First-principles data

Task: estimate the PET-MAD-S 1.6 (machine-learned potential) result for the point defect As_Si (12-fold site) in Ti₁₀Si₇ (P-31m) (1 in 14).
Answer: ΔE_sub -0.6 eV

Task: estimate the DFT-PBEsol result for the point defect Si_Ge (site 2 of 3) in HoCr₆Ge₆ (P6/mmm) (16.7% Si).
Answer: D(E) averaged from about 0.4 eV below to about 0.4 eV above EF 1.095 states/eV per atom, spin polarization ratio near the Fermi energy -29.10 %, total spin magnetic moment of the cell 3.738 μ_B and largest on-site spin moment 3.678 μ_B

Q: What does DFT-HSE06 give for the neutral point defect Arᵢ in K₂Cd₃SnP₄ (P1) (30-atom cell)?
A: The calculated largest gap near EF is 0.204 eV and the calculated energy gap between occupied and unoccupied states is 0.204 eV.

Task: estimate the PET-OMat-S (machine-learned potential) result for the point defect Cl_S (site 4 of 4) in V₂TaMoS₈ (P-6m2) (1 in 24) (remark: doubtful: it includes the strain energy of another functional's geometry).
Answer: ΔE_sub -0.8 eV

Q: What does DFT-HSE06 give for the (110) surface of Fe₅CoPt₄ (Pmmm) (4.3 Å film) (remark: doubtful: it includes the strain energy of another functional's geometry)?
A: The surface energy per unit area is 1.6 J/m².

Q: What does DFT-r2SCAN give for the (001) surface of clinopyroxene CaFeGe₂O₆ (10.4 Å film)?
A: The surface energy per unit area is 0.9 J/m².

Task: estimate the r²SCAN+D3(BJ) result for Ti₅ZnGa₂ (C2/m).
Answer: D(E) averaged from about 0.4 eV below to about 0.4 eV above EF 0.884 states/eV per atom

Task: estimate the DFT-PBEsol result for Al substituting for Zn in Ba2ZnSi3 (Fmmm) (1 in 4).
Answer: D(E) averaged from about 0.4 eV below to about 0.4 eV above EF 0.442 states/eV per atom

Task: estimate the mBEEF result for the point defect Pt_Cu (next to 2 Cu) in La₃NiCu₃ (P-1) (1 in 12).
Answer: D(E) averaged from about 0.4 eV below to about 0.4 eV above EF 0.716 states/eV per atom

Q: What does AM05 give for a (100)-oriented film of RuRh₄Pt₄ (about 8 Å thick (on the ordered crystal's own axes), with Pd for the outermost Pt)?
A: The D(E) averaged from about 0.2 eV below to about 0.2 eV above EF is 1.568 states/eV per atom.

Task: estimate the HISS+SOC result for a (010)-oriented film of Sc₃In₂Se₆ (about 12 Å thick (on the ordered crystal's own axes), with Bi for the outermost In).
Answer: D(E) averaged from about 0.2 eV below to about 0.2 eV above EF 0.227 states/eV per atom

Q: What does DFT-r2SCAN give for S substituting for B (site 2 of 4) in B3Si (Imma) (1 in 48)?
A: The ΔE_sub is 4.6 eV.